{"compound": "ZrN", "space_group": "Fm-3m", "system": "Sb migration by the vacancy mechanism, on N's site, paired with a vacancy of N", "method": "RPBE on r²SCAN geometries", "remark": "not checked against measurements; activation energies built on it missed their lab check", "3D migration barrier [eV]": 2.84, "peak energy of the highest impurity–vacancy exchange step, measured from the most strongly bound impurity–vacancy pair [eV]": 2.57}
{"compound": "diffusion of the interstitial O along the coincidence interface of Si-terminated NiSi2(111) with N-terminated TiN(111)", "system": "periodic interface cell with 7:12 surface cells, 10.9° between the lattices, TiN strain -2.8% × -2.8%", "method": "DFT-PBEsol", "remark": "the same calculation in r2SCAN missed its lab check; an idealized interface; some host atoms leave their sites in the lowest form", "migration activation energy Ea,m parallel to [-101] [eV]": 1.68, "migration activation energy Ea,m parallel to [1-21] [eV]": 1.68, "migration barrier along the easiest direction, referenced to bulk [eV]": 0.94, "migration barrier in the easiest direction minus the bulk's, plus the segregation energy [eV]": -0.90}
{"compound": "TaB2", "space_group": "P6/mmm, hexagonal", "system": "silicon interstitial migration", "method": "PBEsol on r²SCAN geometries", "remark": "not checked against measurements; a lower path may be missing", "in-plane migration barrier, (001) plane [eV]": 3.53, "upper limit on the migration energy for diffusion in all three dimensions [eV]": 3.63, "solution energy at the highest saddle point, relative to bulk Si [eV]": 11.48, "direct interstitial hopping barrier (no intermediate substitutional configuration) [eV]": 0.46}
{"compound": "Re", "space_group": "P63/mmc, hexagonal", "system": "vacancy-assisted potassium migration, substitutional on the Re site, paired with V_Re", "method": "RPBE on r²SCAN geometries", "remark": "not checked against measurements", "3D migration barrier [eV]": 2.33, "peak energy of the highest impurity–vacancy exchange step, measured from the most strongly bound impurity–vacancy pair [eV]": 2.33}
{"compound": "IrSi", "space_group": "Pnma", "system": "W migration by the vacancy mechanism, on Ir's site, paired with a vacancy of Ir, axes b < a < c", "method": "DFT-r2SCAN", "remark": "not checked against measurements; a lower path may be missing; activation energies built on it missed their lab check", "energy barrier for migration parallel to [010] [eV]": 3.05, "upper-bound migration barrier for diffusion in the (100) plane [eV]": 3.27, "upper limit on the migration energy for diffusion in all three dimensions [eV]": 3.45, "peak energy of the highest impurity–vacancy exchange step, measured from the most strongly bound impurity–vacancy pair [eV]": 3.05}
{"compound": "(111) twin-boundary diffusion of the O vacancy in monoclinic HfO2", "system": "Q = +2", "method": "DFT-HSE06", "remark": "the same calculation in r2SCAN missed its lab check; no finite-size charge correction; the two grains differ in potential", "migration activation energy Ea,m parallel to [1-10] [eV]": 1.87, "Em (in-plane, ⊥ [1-10]) [eV]": 1.87, "migration barrier along the easiest direction, referenced to bulk [eV]": 1.03}
{"compound": "diffusion of the interstitial O along the coincidence interface of C54 TiSi2(001) with Si-terminated 3C-SiC(111)", "system": "3:7 commensurate surface cells, twist angle 10.7°, in-plane strains of 1.6% and 1% in SiC, axes chosen so that a < b < c", "method": "DFT-r2SCAN", "remark": "this method missed its lab check; an idealized interface", "migration activation energy Ea,m parallel to [110] [eV]": 1.81, "Em (in-plane, ⊥ [110]) [eV]": 1.81, "migration barrier along the easiest direction, referenced to bulk [eV]": 1.35, "migration barrier in the easiest direction minus the bulk's, plus the segregation energy [eV]": -1.11}
{"compound": "MoC", "space_group": "P-6m2, hexagonal", "system": "vacancy-assisted zinc migration, substitutional on the C site, paired with V_C", "method": "PBEsol on r²SCAN geometries", "remark": "not checked against measurements; activation energies built on it missed their lab check", "in-plane migration barrier, (001) plane [eV]": 2.01, "upper limit on the migration energy for diffusion in all three dimensions [eV]": 5.07, "peak energy of the highest impurity–vacancy exchange step, measured from the most strongly bound impurity–vacancy pair [eV]": 1.02}
{"compound": "Nb4N3", "space_group": "I4/mmm, tetragonal", "system": "silver interstitial migration", "method": "PBEsol on r²SCAN geometries", "remark": "not checked against measurements", "in-plane migration barrier, (001) plane [eV]": 3.47, "upper limit on the migration energy for diffusion in all three dimensions [eV]": 4.23, "solution energy at the highest saddle point, relative to bulk Ag [eV]": 9.10}
{"compound": "diffusion of the pair of substitutional P and a vacancy on Cu sites in bulk θ-CuAl2", "method": "DFT-r2SCAN", "remark": "not checked against measurements; a path might leave an antisite behind", "migration energy [eV]": 1.17}
{"compound": "Ru2Al3", "space_group": "I4/mmm, tetragonal", "system": "vacancy-assisted rhenium migration, substitutional on the Ru site, paired with V_Ru", "method": "optB86b-vdW on r²SCAN geometries", "remark": "not checked against measurements; activation energies built on it missed their lab check", "in-plane migration barrier, (001) plane [eV]": 2.96, "upper limit on the migration energy for diffusion in all three dimensions [eV]": 6.32, "peak energy of the highest impurity–vacancy exchange step, measured from the most strongly bound impurity–vacancy pair [eV]": 3.00}
{"compound": "TiSi2", "space_group": "Cmcm, orthorhombic", "system": "vacancy-assisted platinum migration, replacing titanium, paired with a titanium vacancy, with a < c < b", "method": "optB86b-vdW on r²SCAN geometries", "remark": "not checked against measurements; activation energies built on it missed their lab check", "energy barrier for migration parallel to [001] [eV]": 3.82, "upper limit on the migration energy for diffusion in all three dimensions [eV]": 5.81, "peak energy of the highest impurity–vacancy exchange step, measured from the most strongly bound impurity–vacancy pair [eV]": 3.82}
{"compound": "NbSi2", "space_group": "P6222, hexagonal", "system": "aluminum interstitial migration", "method": "optB86b-vdW on r²SCAN geometries", "remark": "not checked against measurements", "3D migration barrier [eV]": 0.70, "solution energy at the highest saddle point, relative to bulk Al [eV]": 4.00}
{"compound": "Ti2CN", "space_group": "I41/amd, tetragonal", "system": "palladium interstitial migration, alloy with ordered site occupancies", "method": "optB86b-vdW on r²SCAN geometries", "remark": "not checked against measurements", "energy barrier for migration parallel to [100] [eV]": 2.04, "3D migration barrier [eV]": 2.31, "solution energy at the highest saddle point, relative to bulk Pd [eV]": 9.83, "energy cost of the true interstitial over the most stable form, where it replaces a host atom on its site [eV]": 1.47, "direct interstitial hopping barrier (no intermediate substitutional configuration) [eV]": 0.57}
{"compound": "diffusion of the pair of substitutional S and a vacancy on Co sites along the Σ11 (113)[1-10] symmetric tilt grain boundary in fluorite CoSi2", "method": "DFT-PBEsol", "remark": "not checked against measurements; a lower path may exist", "migration activation energy Ea,m parallel to [1-10] [eV]": 4.15}
{"compound": "diffusion of the pair of substitutional Zn and a vacancy on Ru sites along the Σ5 (310)[001] symmetric tilt grain boundary in CsCl-type RuAl", "method": "DFT-PBEsol", "remark": "not checked against measurements; a path might leave an antisite behind", "migration activation energy Ea,m parallel to [1-30] [eV]": 4.25, "migration barrier along the easiest direction, referenced to bulk [eV]": -0.73, "migration barrier in the easiest direction minus the bulk's, plus the segregation energy [eV]": -2.17}
{"compound": "V2N", "space_group": "P-31m", "system": "Pt migration by the interstitial mechanism", "method": "RPBE on r²SCAN geometries", "remark": "not checked against measurements", "in-plane migration barrier, (001) plane [eV]": 2.59, "3D migration barrier [eV]": 2.88, "solution energy at the highest saddle point, relative to bulk Pt [eV]": 7.10}
{"compound": "sinoite (Si2N2O)", "system": "helium interstitial migration, path: the lowest for long-range travel along one line, charge 0", "method": "DFT-PBEsol", "remark": "not checked against measurements", "migration barrier [eV]": 0.21, "migration volume (positive if pressure raises the barrier) [Å^3]": 1.4, "strain derivative of the migration barrier for biaxial strain in the (001) plane (tensile positive) [meV/%]": -20, "dE_m/dε (uniaxial stress ∥ [100], tensile ε > 0) [meV/%]": 5}
{"compound": "Zr", "space_group": "P63/mmc, hexagonal", "system": "vacancy-assisted manganese migration, substitutional on the Zr site, paired with V_Zr", "method": "DFT-r2SCAN", "remark": "not checked against measurements", "in-plane migration barrier, (001) plane [eV]": 0.98, "upper limit on the migration energy for diffusion in all three dimensions [eV]": 1.04, "peak energy of the highest impurity–vacancy exchange step, measured from the most strongly bound impurity–vacancy pair [eV]": 0.98, "Eb(solute–vacancy), with Eb > 0 for attraction [eV]": 0.01}
{"compound": "cubic CaF2", "system": "diffusion of calcium-site beryllium via calcium vacancies, path: the lowest for long-range travel, charge -2", "method": "DFT-PBEsol", "remark": "not checked against measurements", "migration barrier [eV]": 1.60, "migration volume (positive if pressure raises the barrier) [Å^3]": 8.9, "lowest slope of migration energy vs. tensile biaxial strain in the (001) plane among hop orientations [meV/%]": -160, "maximum ∂Em/∂ε_biax over orientations, (001) plane, tensile strain positive [meV/%]": 23, "min. dE_m/dε over orientations (uniaxial stress ∥ [110], tensile ε > 0) [meV/%]": -68, "upper limit over orientations of the slope of hopping barrier versus tensile strain, uniaxial loading along [110] [meV/%]": 59}
{"compound": "ZrC", "space_group": "Fm-3m, cubic", "system": "germanium interstitial migration", "method": "PBEsol on r²SCAN geometries", "remark": "not checked against measurements", "3D migration barrier [eV]": 3.30, "solution energy at the highest saddle point, relative to bulk Ge [eV]": 8.55, "energy cost of the true interstitial over the most stable form, where it replaces a host atom on its site [eV]": 1.53, "direct interstitial hopping barrier (no intermediate substitutional configuration) [eV]": 1.77}
{"compound": "VN", "space_group": "P-6m2, hexagonal", "system": "germanium interstitial migration", "method": "DFT-r2SCAN", "remark": "not checked against measurements", "3D migration barrier [eV]": 1.37, "solution energy at the highest saddle point, relative to bulk Ge [eV]": 13.47, "energy cost of the true interstitial over the most stable form, where it replaces a host atom on its site [eV]": 0.06, "direct interstitial hopping barrier (no intermediate substitutional configuration) [eV]": 1.31}
{"compound": "Ru", "space_group": "P63/mmc, hexagonal", "system": "vacancy-assisted rhodium migration, substitutional on the Ru site, paired with V_Ru", "method": "DFT-r2SCAN", "remark": "not checked against measurements", "in-plane migration barrier, (001) plane [eV]": 2.35, "upper limit on the migration energy for diffusion in all three dimensions [eV]": 2.36, "peak energy of the highest impurity–vacancy exchange step, measured from the most strongly bound impurity–vacancy pair [eV]": 2.21, "Eb(solute–vacancy), with Eb > 0 for attraction [eV]": 0.12}
{"compound": "TaN", "space_group": "P-62m, hexagonal", "system": "chromium interstitial migration", "method": "DFT-r2SCAN", "remark": "not checked against measurements; a lower path may be missing", "energy barrier for migration parallel to [001] [eV]": 1.27, "3D migration barrier [eV]": 1.34}
{"compound": "WSi2", "space_group": "I4/mmm, tetragonal", "system": "vacancy-assisted niobium migration, substitutional on the W site, paired with V_W", "method": "DFT-r2SCAN", "remark": "not checked against measurements; a structure wasn't relaxed in its final electronic state; an upper bound; activation energies built on it missed their lab check", "in-plane migration barrier, (001) plane [eV]": 7.09, "upper limit on the migration energy for diffusion in all three dimensions [eV]": 9.86, "peak energy of the highest impurity–vacancy exchange step, measured from the most strongly bound impurity–vacancy pair [eV]": 6.42}
{"compound": "TiSi", "space_group": "Pnma, orthorhombic", "system": "cadmium interstitial migration, cell edges ordered b < c < a", "method": "DFT-r2SCAN", "remark": "not checked against measurements", "3D migration barrier [eV]": 2.37, "solution energy at the highest saddle point, relative to bulk Cd [eV]": 8.24, "energy cost of the true interstitial over the most stable form, where it replaces a host atom on its site [eV]": 1.00, "direct interstitial hopping barrier (no intermediate substitutional configuration) [eV]": 1.36}
{"compound": "BN", "space_group": "F-43m", "system": "Ni migration by the interstitial mechanism, path: the lowest for long-range travel, charge 0", "method": "DFT-PBEsol", "remark": "not checked against measurements", "migration barrier [eV]": 1.38, "migration volume (positive if pressure raises the barrier) [Å^3]": 0.1, "lowest slope of migration energy vs. tensile biaxial strain in the (001) plane among hop orientations [meV/%]": -11, "maximum ∂Em/∂ε_biax over orientations, (001) plane, tensile strain positive [meV/%]": 1, "min. dE_m/dε over orientations (uniaxial stress ∥ [110], tensile ε > 0) [meV/%]": -153, "upper limit over orientations of the slope of hopping barrier versus tensile strain, uniaxial loading along [110] [meV/%]": 141}
{"compound": "cubic ZnS", "system": "cobalt interstitial migration, path: the lowest for long-range travel, charge +1", "method": "DFT-PBEsol", "remark": "not checked against measurements", "migration barrier [eV]": 0.57, "migration volume (positive if pressure raises the barrier) [Å^3]": 6.7, "lowest slope of migration energy vs. tensile biaxial strain in the (001) plane among hop orientations [meV/%]": -37, "maximum ∂Em/∂ε_biax over orientations, (001) plane, tensile strain positive [meV/%]": -20, "min. dE_m/dε over orientations (uniaxial stress ∥ [110], tensile ε > 0) [meV/%]": -23, "upper limit over orientations of the slope of hopping barrier versus tensile strain, uniaxial loading along [110] [meV/%]": -7}
{"compound": "HfN", "space_group": "Fm-3m, cubic", "system": "vacancy-assisted niobium migration, substitutional on the Hf site, paired with V_Hf", "method": "PBEsol on r²SCAN geometries", "remark": "not checked against measurements; activation energies built on it missed their lab check", "3D migration barrier [eV]": 4.76, "peak energy of the highest impurity–vacancy exchange step, measured from the most strongly bound impurity–vacancy pair [eV]": 4.76}
{"compound": "MoSi2", "space_group": "I4/mmm, tetragonal", "system": "vacancy-assisted niobium migration, substitutional on the Mo site, paired with V_Mo", "method": "RPBE on r²SCAN geometries", "remark": "not checked against measurements; a structure wasn't relaxed in its final electronic state; an upper bound; activation energies built on it missed their lab check", "in-plane migration barrier, (001) plane [eV]": 5.86, "upper limit on the migration energy for diffusion in all three dimensions [eV]": 8.55, "peak energy of the highest impurity–vacancy exchange step, measured from the most strongly bound impurity–vacancy pair [eV]": 5.24}
{"compound": "RhSi", "space_group": "Pnma, orthorhombic", "system": "tantalum interstitial migration, short axis b, intermediate axis a, long axis c", "method": "DFT-r2SCAN", "remark": "not checked against measurements", "energy barrier for migration parallel to [010] [eV]": 1.16, "3D migration barrier [eV]": 1.54, "solution energy at the highest saddle point, relative to bulk Ta [eV]": 4.99, "energy cost of the true interstitial over the most stable form, where it replaces a host atom on its site [eV]": 0.43, "direct interstitial hopping barrier (no intermediate substitutional configuration) [eV]": 0.73}
{"compound": "TiTaN2", "space_group": "I41/amd", "system": "Ge migration by the interstitial mechanism, an ordered alloy", "method": "RPBE on r²SCAN geometries", "remark": "not checked against measurements", "3D migration barrier [eV]": 1.90, "solution energy at the highest saddle point, relative to bulk Ge [eV]": 10.69, "energy cost of the true interstitial over the most stable form, where it replaces a host atom on its site [eV]": 1.20, "direct interstitial hopping barrier (no intermediate substitutional configuration) [eV]": 1.05}